Computed values

At the vdW-DF3-opt2 level, Sr6AlInO2 [Fm-3m, no. 225] shows a DOS within ~0.4 eV of E_F of 0.697 states/eV per atom and an energy relative to the composition-weighted average of Sr3InO and Sr3AlO in their Pm-3m forms of 0.510 meV per atom.

At the r²SCAN level, the (100) surface plane of AlZrTaO6 [P4_2nm, no. 102] (9.3 Å thick layer) shows a theoretical band-gap energy of 3.6 eV.